Simulation summary

| Formula | Case | Method | Remark | Result |
|---|---|---|---|---|
| an isolated pair of neutral Hf and Re atoms | lowest electronic state found, classical scattering by the repulsive part of the potential, by centre-of-mass energy | scalar-relativistic PBE0 | not checked against measurements | transport cross section at 100 eV 4.92 Å²; transport cross section at 300 eV 3.41 Å²; transport cross section at 1000 eV 2.10 Å²; transport cross section at 3000 eV 1.25 Å² |
| pair of neutral Ga and Pd atoms in vacuum | lowest-lying state found, classical elastic scattering, repulsive part of the interaction, vs. relative kinetic energy | scalar-relativistic LDA | not checked against measurements | transport cross section at 100 eV 4.27 Å²; transport cross section at 300 eV 2.74 Å²; transport cross section at 1000 eV 1.49 Å²; transport cross section at 3000 eV 0.803 Å² |
| pair of neutral Ti and Ag atoms in vacuum | lowest-lying state found, classical elastic scattering, repulsive part of the interaction, vs. relative kinetic energy | scalar-relativistic CCSD(T) | not checked against measurements; less sure, as one determinant describes the pair poorly | transport cross section at 100 eV 4.04 Å²; transport cross section at 300 eV 2.50 Å²; transport cross section at 1000 eV 1.38 Å²; transport cross section at 3000 eV 0.710 Å² |
| an isolated pair of neutral Fe and Zr atoms | lowest electronic state found, classical scattering by the repulsive part of the potential, by centre-of-mass energy | scalar-relativistic r2SCAN | not checked against measurements | transport cross section at 100 eV 3.50 Å²; transport cross section at 300 eV 2.31 Å²; transport cross section at 1000 eV 1.34 Å²; transport cross section at 3000 eV 0.698 Å² |
| pair of neutral Te and Hf atoms in vacuum | lowest-lying state found, classical elastic scattering, repulsive part of the interaction, vs. relative kinetic energy | scalar-relativistic r2SCAN | not checked against measurements | transport cross section at 100 eV 5.71 Å²; transport cross section at 300 eV 3.65 Å²; transport cross section at 1000 eV 2.07 Å²; transport cross section at 3000 eV 1.16 Å² |
| pair of neutral Rh and Pd atoms in vacuum | lowest-lying state found, classical elastic scattering, repulsive part of the interaction, vs. relative kinetic energy | scalar-relativistic r2SCAN | not checked against measurements | transport cross section at 100 eV 4.74 Å²; transport cross section at 300 eV 3.10 Å²; transport cross section at 1000 eV 1.82 Å²; transport cross section at 3000 eV 1.00 Å² |
| pair of neutral P and S atoms in vacuum | lowest-lying state found, classical elastic scattering, repulsive part of the interaction, vs. relative kinetic energy | scalar-relativistic CCSD(T) | not checked against measurements | transport cross section at 100 eV 3.13 Å²; transport cross section at 300 eV 1.68 Å²; transport cross section at 1000 eV 0.749 Å²; transport cross section at 3000 eV 0.313 Å² |
| pair of neutral N and Na atoms in vacuum | lowest-lying state found, classical elastic scattering, repulsive part of the interaction, vs. relative kinetic energy | scalar-relativistic PBE0 | not checked against measurements | transport cross section at 100 eV 1.60 Å²; transport cross section at 300 eV 0.827 Å²; transport cross section at 1000 eV 0.349 Å²; transport cross section at 3000 eV 0.123 Å² |
| an isolated pair of neutral Na and K atoms | lowest electronic state found, classical scattering by the repulsive part of the potential, by centre-of-mass energy | scalar-relativistic CCSD(T) | not checked against measurements | transport cross section at 100 eV 2.94 Å²; transport cross section at 300 eV 1.49 Å²; transport cross section at 1000 eV 0.683 Å²; transport cross section at 3000 eV 0.277 Å² |
| an isolated pair of neutral H and Sb atoms | lowest electronic state found, classical scattering by the repulsive part of the potential, by centre-of-mass energy | scalar-relativistic MP2 | not checked against measurements | transport cross section at 100 eV 1.18 Å²; transport cross section at 300 eV 0.550 Å²; transport cross section at 1000 eV 0.204 Å²; transport cross section at 3000 eV 0.0654 Å² |
| pair of neutral Os and Pb atoms in vacuum | lowest-lying state found, classical elastic scattering, repulsive part of the interaction, vs. relative kinetic energy | scalar-relativistic Hartree-Fock | not checked against measurements | transport cross section at 100 eV 6.18 Å²; transport cross section at 300 eV 4.02 Å²; transport cross section at 1000 eV 2.35 Å²; transport cross section at 3000 eV 1.36 Å² |
| pair of neutral Pd and Tl atoms in vacuum | lowest-lying state found, classical elastic scattering, repulsive part of the interaction, vs. relative kinetic energy | scalar-relativistic CCSD(T) | not checked against measurements | transport cross section at 100 eV 5.74 Å²; transport cross section at 300 eV 3.75 Å² |
| pair of neutral Ca and Kr atoms in vacuum | lowest-lying state found, classical elastic scattering, repulsive part of the interaction, vs. relative kinetic energy | scalar-relativistic ωB97M-V | not checked against measurements | transport cross section at 100 eV 4.51 Å²; transport cross section at 300 eV 2.55 Å²; transport cross section at 1000 eV 1.22 Å²; transport cross section at 3000 eV 0.588 Å² |
| pair of neutral Be and Ti atoms in vacuum | lowest-lying state found, classical elastic scattering, repulsive part of the interaction, vs. relative kinetic energy | scalar-relativistic CCSD(T) | not checked against measurements | transport cross section at 100 eV 1.77 Å²; transport cross section at 300 eV 0.903 Å²; transport cross section at 1000 eV 0.359 Å²; transport cross section at 3000 eV 0.135 Å² |
| pair of neutral Al and Kr atoms in vacuum | lowest-lying state found, classical elastic scattering, repulsive part of the interaction, vs. relative kinetic energy | scalar-relativistic MP2 | not checked against measurements | transport cross section at 100 eV 3.79 Å²; transport cross section at 300 eV 2.05 Å²; transport cross section at 1000 eV 1.00 Å²; transport cross section at 3000 eV 0.457 Å² |
| an isolated pair of neutral S and W atoms | lowest electronic state found, classical scattering by the repulsive part of the potential, by centre-of-mass energy | scalar-relativistic ωB97M-V | not checked against measurements | transport cross section at 100 eV 4.04 Å²; transport cross section at 300 eV 2.51 Å²; transport cross section at 1000 eV 1.33 Å²; transport cross section at 3000 eV 0.683 Å² |
| pair of neutral Mo and Te atoms in vacuum | lowest-lying state found, classical elastic scattering, repulsive part of the interaction, vs. relative kinetic energy | scalar-relativistic CCSD(T) | not checked against measurements | transport cross section at 100 eV 5.57 Å²; transport cross section at 300 eV 3.50 Å²; transport cross section at 1000 eV 1.91 Å²; transport cross section at 3000 eV 1.04 Å² |
| pair of neutral H and Sc atoms in vacuum | lowest-lying state found, classical elastic scattering, repulsive part of the interaction, vs. relative kinetic energy | scalar-relativistic CCSD(T) | not checked against measurements | transport cross section at 100 eV 0.808 Å²; transport cross section at 300 eV 0.354 Å²; transport cross section at 1000 eV 0.106 Å²; transport cross section at 3000 eV 0.0281 Å² |
| pair of neutral Cl and Pt atoms in vacuum | lowest-lying state found, classical elastic scattering, repulsive part of the interaction, vs. relative kinetic energy | scalar-relativistic MP2 | not checked against measurements | transport cross section at 100 eV 4.03 Å²; transport cross section at 300 eV 2.60 Å²; transport cross section at 1000 eV 1.43 Å² |
| pair of neutral Rb and Zr atoms in vacuum | lowest-lying state found, classical elastic scattering, repulsive part of the interaction, vs. relative kinetic energy | scalar-relativistic LDA | not checked against measurements | transport cross section at 100 eV 5.02 Å²; transport cross section at 300 eV 3.07 Å²; transport cross section at 1000 eV 1.60 Å²; transport cross section at 3000 eV 0.836 Å² |
| an isolated pair of neutral Tc and Ir atoms | lowest electronic state found, classical scattering by the repulsive part of the potential, by centre-of-mass energy | scalar-relativistic r2SCAN | not checked against measurements | transport cross section at 100 eV 4.81 Å²; transport cross section at 300 eV 3.30 Å²; transport cross section at 1000 eV 1.98 Å²; transport cross section at 3000 eV 1.12 Å² |
| pair of neutral Al and Ar atoms in vacuum | lowest-lying state found, classical elastic scattering, repulsive part of the interaction, vs. relative kinetic energy | scalar-relativistic MP2 | not checked against measurements | transport cross section at 100 eV 3.28 Å²; transport cross section at 300 eV 1.67 Å²; transport cross section at 1000 eV 0.736 Å² |
| an isolated pair of neutral Ag and Au atoms | lowest electronic state found, classical scattering by the repulsive part of the potential, by centre-of-mass energy | scalar-relativistic CCSD(T) | not checked against measurements | transport cross section at 100 eV 5.62 Å²; transport cross section at 300 eV 3.68 Å² |
| pair of neutral S and Rh atoms in vacuum | lowest-lying state found, classical elastic scattering, repulsive part of the interaction, vs. relative kinetic energy | scalar-relativistic LDA | not checked against measurements | transport cross section at 100 eV 3.56 Å²; transport cross section at 300 eV 2.30 Å²; transport cross section at 1000 eV 1.21 Å²; transport cross section at 3000 eV 0.587 Å² |
| pair of neutral P and Ag atoms in vacuum | lowest-lying state found, classical elastic scattering, repulsive part of the interaction, vs. relative kinetic energy | scalar-relativistic LDA | not checked against measurements | transport cross section at 100 eV 3.66 Å²; transport cross section at 300 eV 2.31 Å²; transport cross section at 1000 eV 1.20 Å²; transport cross section at 3000 eV 0.581 Å² |
| an isolated pair of neutral Ar and Ag atoms | lowest electronic state found, classical scattering by the repulsive part of the potential, by centre-of-mass energy | scalar-relativistic Hartree-Fock | not checked against measurements | transport cross section at 100 eV 4.10 Å²; transport cross section at 300 eV 2.47 Å²; transport cross section at 1000 eV 1.33 Å²; transport cross section at 3000 eV 0.649 Å² |
| an isolated pair of neutral O and Os atoms | lowest electronic state found, classical scattering by the repulsive part of the potential, by centre-of-mass energy | scalar-relativistic PBE0 | not checked against measurements | transport cross section at 100 eV 2.70 Å²; transport cross section at 300 eV 1.73 Å²; transport cross section at 1000 eV 0.932 Å²; transport cross section at 3000 eV 0.455 Å² |
| pair of neutral H and As atoms in vacuum | lowest-lying state found, classical elastic scattering, repulsive part of the interaction, vs. relative kinetic energy | scalar-relativistic LDA | not checked against measurements | transport cross section at 100 eV 0.878 Å²; transport cross section at 300 eV 0.381 Å²; transport cross section at 1000 eV 0.135 Å²; transport cross section at 3000 eV 0.0427 Å² |
| pair of neutral F and S atoms in vacuum | lowest-lying state found, classical elastic scattering, repulsive part of the interaction, vs. relative kinetic energy | scalar-relativistic CCSD(T) | not checked against measurements | transport cross section at 100 eV 2.05 Å²; transport cross section at 300 eV 1.23 Å²; transport cross section at 1000 eV 0.526 Å²; transport cross section at 3000 eV 0.210 Å² |
| an isolated pair of neutral Y and I atoms | lowest electronic state found, classical scattering by the repulsive part of the potential, by centre-of-mass energy | scalar-relativistic Hartree-Fock | not checked against measurements | transport cross section at 100 eV 6.04 Å²; transport cross section at 300 eV 3.61 Å²; transport cross section at 1000 eV 1.92 Å²; transport cross section at 3000 eV 1.02 Å² |
| pair of neutral Sn and Cs atoms in vacuum | lowest-lying state found, classical elastic scattering, repulsive part of the interaction, vs. relative kinetic energy | scalar-relativistic ωB97M-V | not checked against measurements | transport cross section at 100 eV 6.14 Å²; transport cross section at 300 eV 3.81 Å²; transport cross section at 1000 eV 2.14 Å²; transport cross section at 3000 eV 1.14 Å² |
| pair of neutral Au and Bi atoms in vacuum | lowest-lying state found, classical elastic scattering, repulsive part of the interaction, vs. relative kinetic energy | scalar-relativistic PBE0 | not checked against measurements | transport cross section at 100 eV 6.23 Å²; transport cross section at 300 eV 4.19 Å²; transport cross section at 1000 eV 2.47 Å²; transport cross section at 3000 eV 1.42 Å² |